Computed values

Calculations on the (110) surface plane of Ti₈C₂N₃ (C2/m) (film thickness 10.2 Å) with r²SCAN yield an electron work function of 3.32 eV.
With BEEF-vdW, we obtain for the (100) surface plane of intermetallic LaAgZn₂ (Pnma) (film thickness 10.5 Å) an electron work function of 3.38 eV.
Calculations on the (0001) surface plane of iridium zinc germanide (IrZn₂Ge) (P6₃/mmc) (film thickness 16.4 Å) with r²SCAN yield an electron work function of 3.85 eV.
With rVV10, we obtain for a 2D sheet of titanium molybdenum selenide (TiMoSe₄) (C2/m) (1-layer slab) an electron work function of 5.71 eV.